We ran SevenNet-l3i5+D3(BJ) (machine-learned potential) on Ca2PbBr6 in P-31m and found that its formation energy is -1.9 eV per atom.
When Pd_W× in WPd₂ in Immm (in the palladium-rich limit, using a cell of 27 atoms) is calculated with PBEsol, the formation energy is -0.1 eV.